Q: What does LDA give for a 2D slab of Ge2 Se1 Te1 [P21/m] (1L)?
A: The ionization energy is 4.72 eV.

Q: What does BLYP+D3 give for B1 zinc monoxide (110) (9.2 Å thin film)?
A: The ionization energy is 4.77 eV.
When ZnO (P63mc) is measured, the ionisation energy is 8 eV (approximate).

Task: estimate the r²SCAN result for Ge1 Si5 (100) [Imm2] (5.8 Å slab, dangling bonds saturated with H).
Answer: ionization energy 4.95 eV

Q: What does PBE give for the (11-20) surface of Cd2PI [P3m1] (8.7 Å film)?
A: The ionization energy is 5.22 eV.

Q: What does rev-vdW-DF2 give for a 2D slab of S3 Sb4 Te3 [Cm] (3-layer) (remark: doubtful)?
A: The ionization energy is 5.82 eV.

Task: estimate the PBE result for the (110) surface of Cs2CaZnBr6 [Fm-3m] (15.7 Å film).
Answer: ionization energy 6.39 eV

Q: What does PBE+D3(BJ) give for a 2D slab of Ga1 In1 Se2 [P-3m1] (2-layer)?
A: The ionization energy is 5.48 eV.

Task: estimate the HSE06@PBE result for a (100) slab of hafnium(IV) silicate (HfSiO4) [Pmn21] (4.5 Å thin film).
Answer: ionization energy 7.69 eV

Task: estimate the HSE06 result for As2 Ga1 In2 Sb1 (100) [Imm2] (8.8 Å thin film).
Answer: ionization energy 5.23 eV

Task: estimate the r²SCAN+D3(BJ) result for a 2D slab of stannic fluoride (SnF4) [I4/mmm] (3-layer).
Answer: ionization energy 11.33 eV

Q: What does HSE06@PBE give for Al2 As1 P1 (11-20) [R3m] (7.9 Å thin film)?
A: The ionization energy is 5.95 eV.

Q: What does PBEsol give for a (110) slab of aluminium arsenide (AlAs) (14.1 Å thin film)?
A: The ionization energy is 5.32 eV.
In the lab, AlAs (F-43m) shows an ionisation energy of 6 eV.

Q: What does PBE give for a (001)-oriented film of dibarium stannate (Ba2SnO4) (thickness ≈ 13 Å, Sr substituted for the outermost Ba)?
A: The ionization energy is 4.49 eV.

Task: estimate the PBE result for La1 Na1 O1 Se1 (11-20) [R3m] (16.0 Å thin film).
Answer: ionization energy 3.95 eV

Q: What does PBEsol give for a 2D slab of Mo1 S2 Te2 W1 [Cm] (1L) (remark: doubtful)?
A: The ionization energy is 4.45 eV.

Task: estimate the r²SCAN+D3(BJ) result for a 2D slab of CdCl2-type cadmium dibromide (2-layer).
Answer: ionization energy 7.58 eV

Q: What does LDA give for a 2D slab of As1 P1 Te3?
A: The ionization energy is 4.62 eV.

Task: estimate the PBEsol result for a neutral N vacancy in a sheet of aluminium nitride (AlN) (supercell size: 32 atoms).
Answer: ionization energy 2.88 eV

Q: What does PW91 give for zincblende SiGe (110) (3.9 Å slab, dangling bonds saturated with H)?
A: The ionization energy is 5.05 eV.

Q: What does PBE give for a 2D slab of Ge1 Sb4 Sn1 Te8 [C2/m] (1L)?
A: The ionization energy is 4.52 eV.

Task: estimate the r²SCAN result for Ge1 Si4 Sn1 (11-20) [P3m1] (6.1 Å slab, dangling bonds saturated with H).
Answer: ionization energy 4.94 eV

Q: What does vdW-DF-cx give for a 2D slab of 1T-stannic selenide (3-layer)?
A: The ionization energy is 5.99 eV.

Task: estimate the PBE0@PBE result for a (11-20) slab of barium hafnium sulfide (BaHfS3) [P3m1] (6.7 Å thin film).
Answer: ionization energy 6.41 eV

Task: estimate the LDA result for the (010) surface of Si2N2O [Cmc21] (11.0 Å film).
Answer: ionization energy 6.81 eV

Q: What does vdW-DF-cx give for a 2D slab of Cl3 I1 In4 (remark: doubtful)?
A: The ionization energy is 4.92 eV.

Q: What does r²SCAN give for Lu4 O1 S5 (100) [C2] (4.9 Å thin film)?
A: The ionization energy is 5.59 eV.

Q: What does optB88-vdW give for a 2D slab of Bi1 Sb5 Se9?
A: The ionization energy is 5.75 eV.

Task: estimate the PBEsol result for the (001) surface of NaBiF6 [Fm-3m] (13.0 Å film).
Answer: ionization energy 9.90 eV

Task: estimate the PBEsol result for a (10-10) slab of moncheite (platinum ditelluride) (3.5 Å thin film).
Answer: ionization energy 4.67 eV

Task: estimate the AM05 result for a neutral S vacancy (site 3 of 6) in a sheet of Bi3 S6 Sb1 (supercell size: 30 atoms).
Answer: ionization energy 5.13 eV

Q: What does LDA give for a (110) slab of orthorhombic tridymite (silicon(IV) oxide) [C2221] (13.2 Å thin film)?
A: The ionization energy is 6.81 eV.
Measurements on SiO2 (amorphous) find an ionisation energy of 9.4 eV.

Q: What does HSE06@PBE give for the (11-20) surface of InGaAlN3 [P3m1] (8.1 Å film)?
A: The ionization energy is 6.11 eV.